Calculated properties

Q: What does N12 give for CuNiO2 [#12] (+0.5% (001) biaxial strain)?
A: The atomic volume is 9 Å^3/atom.

Task: estimate the DFT-HSE06 result for LaRh2Zn2B [P4/mmm].
Answer: atomic volume 16 Å^3/atom